Calculated properties

At the PET-OMAD-S (machine-learned potential) level, Au2Cu2SnSb (R3m) (remark: without LO-TO splitting) shows a highest Γ-point phonon frequency of 186 1/cm. At the DFT-PBEsol level, Li2IrSb (F-43m) (remark: without LO-TO splitting) shows a highest Γ-point phonon frequency of 398 1/cm. At the rSCAN level, InZn2Sr (F-43m) (keeping the SrMg2In lattice) shows an electronic density of states near the Fermi level (within about 0.2 eV) of 0.464 states/eV per atom. At the DFT-r2SCAN level, Al4N2PAs (I-4) shows a density of 3.338 g/cc, a ⟨dNN⟩ of 2.051 Å, a unit-cell parameter a of 4.993 Å, a unit-cell parameter c of 9.652 Å and a mean distance between the aluminum site and the 2 closest atoms of 1.944 Å.